DFT results

AuInTe2 [P1] was studied in DFT (PBEsol), where its bulk elastic modulus equals 28 GPa.

LiTe [P-1] was studied in PET-OMat-S (machine-learned potential), where its average volume per atom equals 27.9 Å3/atom.

InAlZn2 [P4/mmm] was studied in r2SCAN meta-GGA, where its density of states within about 0.2 eV of the Fermi energy equals 0.320 states/eV per atom, its second-order elastic constant C11 equals 80.95 GPa, its second-order elastic constant C12 equals 83.83 GPa, its second-order elastic constant C13 equals 44.33 GPa, its second-order elastic constant C33 equals 115.3 GPa and its second-order elastic constant C44 equals -8.11 GPa.

Sn4P5N3 [R3, No. 146] was studied in PET-OMAD-S (machine-learned potential), where its isotropic aggregate VS equals 2.840 km s⁻¹ and its elastic-constant Debye temperature TD equals 367.1 K.

Within HSE06 hybrid DFT, tetragonal PtS (uniaxial strain ε = -0.5% along [100]) is found to have a calculated band-gap energy of 1.67 eV. When unstrained PtS (P42/mmc) is measured, the band gap is 0.64 eV (thermal gap).

TaMoN [P4/nmm, No. 129] was studied in r2SCAN meta-GGA, where its phonon-limited basal-plane resistivity at 300 K equals 9.070 micro-ohm cm, its phonon-limited resistivity along the c axis at 300 K equals 67.51 micro-ohm cm, its electron-phonon interaction constant lambda equals 0.424 and its electron mean free path at 300 K equals 15.22 nm.

Al2AsSb [P-4m2, No. 115] was studied in PBEsol+D3(BJ), where its ΔEf equals -0.17 eV/atom.

TeSe3O [P1, No. 1] (biaxial ε∥ = +1%, (010) plane) was studied in HSE06 hybrid DFT, where its unit-cell parameter a equals 4.545 angstrom, its b lattice parameter equals 6.428 angstrom, its length of lattice vector c equals 10.55 angstrom, its crystal density equals 4.262 g/cm³ and its avg. NN distance rNN equals 2.161 angstrom.

Within DFT (PBEsol), Ge7Si5C2 [R3m, No. 160] is found to have a second-order elastic constant C33 of 217.3 GPa, a second-order elastic constant C44 of 53.67 GPa, a ν_VRH of 0.246, an empirical-model Hv of 8.274 GPa, a longitudinal acoustic velocity (polycrystalline average) of 6.149 km s⁻¹ and an isotropic aggregate VS of 3.567 km s⁻¹.

Cd2YBiO6 [R3, No. 146] was studied in DFT (PBEsol), where its frequency of the lowest Γ-point optical mode (negative values denote imaginary frequencies) equals 89.39 1/cm.

Sc2Se3 [R-3, No. 148] was studied in r2SCAN-L, where its average volume per atom equals 24.5 Å3/atom.

Ba2CdTe2F2 [P-4m2, No. 115] was studied in PBEsol+D3, where its average volume per atom equals 27.2 Å3/atom.

BaCaCuGe [R3m, No. 160] was studied in r2SCAN+rVV10, where its density of states within about 0.2 eV of the Fermi energy equals 0.747 states/eV per atom and its Fermi-surface average of vF equals 3.043 10⁵ m/s.

Within SevenNet-l3i5 (machine-learned potential), BaMg2O3 [P-3m1, No. 164] is found to have a second-order elastic constant C44 of 56.63 GPa, a ν_VRH of 0.298, a longitudinal acoustic velocity (polycrystalline average) of 5.591 km s⁻¹, an isotropic aggregate VS of 3.002 km s⁻¹ and an elastic-constant Debye temperature TD of 423.0 K.

Within PET-MAD-S 1.6+D3(BJ) (machine-learned potential), Cd2HgZnS4 [P3m1, No. 156] is found to have a ΔEf of -0.73 eV/atom.

In7As4Sb3 [R3m, No. 160] was studied in GAM, where its average volume per atom equals 34.2 Å3/atom.

K6B2As3P [P1, No. 1] was studied in r2SCAN meta-GGA (remark: doubtful), where its me* equals 0.68 m_e.

GaAl2NP2 [Imm2] (at 4.5 GPa) was studied in r2SCAN meta-GGA, where its unit-cell parameter a equals 3.588 angstrom, its b lattice parameter equals 10.81 angstrom, its length of lattice vector c equals 4.989 angstrom, its crystal density equals 3.424 g/cm³, its avg. NN distance rNN equals 2.047 angstrom and its shortest Al–neighbor distance in the first coordination shell equals 1.867 angstrom.

Within HSE06 hybrid DFT, Ag2GeTe2S [Cmc21, No. 36] (pressurized to 2 GPa) is found to have a calculated lowest direct bandgap of 1.016 eV.

Hf4S5Te3 [P3m1, No. 156] was studied in r2SCAN+rVV10 (remark: without LO-TO splitting), where its maximum zone-center phonon frequency (no LO-TO splitting) equals 317 1/cm.

Within r2SCAN+D3(BJ), K2Li2SeTe [P4mm, No. 99] is found to have a me* of 0.30 m_e.

Within HSE06 hybrid DFT, La6Sc2SO [Fm-3m, No. 225] is found to have a ΔEf of -0.96 eV/atom.

Within optPBE-vdW, Mg3ZnSe4 [Amm2, No. 38] (biaxial ε∥ = -2%, (010) plane) is found to have an average volume per atom of 26.8 Å3/atom.

Li3Nb2VCo3Al3 [Imm2] was studied in PET-OMat-S+D3(BJ) (machine-learned potential), where its isotropic shear modulus μ (Hill approximation) equals 98.17 GPa, its isotropic Young's modulus in the Voigt–Reuss–Hill (VRH) scheme equals 241.8 GPa, its highest phonon frequency at q = 0 for the cell used in the calculation equals 547.6 1/cm, its energy of mixing ΔE_mix (reference states: LiNbCoAl and LiVCoAl, both in space group F-43m) equals 7.649 meV per atom, its ν_VRH equals 0.232 and its longitudinal acoustic velocity (polycrystalline average) equals 6.975 km s⁻¹.